DFT results

| crystal | space group | functional | result |
|---|---|---|---|
| trigonal BeZnSeTe | P3m1 | PET-OMat-S (machine-learned potential) | elastic modulus C44 25.36 GPa; ν_VRH 0.262; v_L (polycrystal) 4.382 km s⁻¹; transverse elastic wave velocity in the polycrystal 2.489 km s⁻¹; Debye temperature derived from elastic moduli 289.0 K |
| orthorhombic TiNbGe4 | F222 | PET-OMAD-S (machine-learned potential) | lowest optical-branch frequency at the BZ center (negative for an imaginary mode) 106.7 cm⁻¹ |
| tetragonal BaPtZn2Ga | I4mm | r²SCAN | ρ 8.275 g/cm3; mean nearest-neighbor separation 2.735 angstrom; cell length a 4.562 angstrom; c 10.28 angstrom; average of the 5 shortest interatomic distances from the Ga site 2.615 angstrom |
| orthorhombic Ta4MoW | Cmmm | GGA-PBEsol | density of states N(E) averaged over approximately E_F ± 0.4 eV 0.927 states/eV per atom; VRH shear modulus G 73.62 GPa; aggregate Young's modulus Y (VRH) 199.9 GPa; max. Γ phonon freq. (computed cell) 221.4 cm⁻¹; energy of mixing ΔE_mix (reference states: Ta5W and Mo5W, both in space group Cmmm) -32.80 meV/atom; ν_VRH 0.357 |